Calculated properties

compound & symmetry & functional & remark & energy of mixing from Ba3SrNb2O9 and Ca3SrNb2O9 in the P-3m1 structure [meV/atom] \\
\hline
Ba2CaSrNb2O9 & P-3m1 & GGA-PBEsol & doubtful: the cell and its end members may not have kept one structure & 21.85 \\
trigonal BaCa2Nb2O9Sr & P-3m1, #164 & HSE06 & doubtful: the cell and its end members may not have kept one structure & 1.608 \\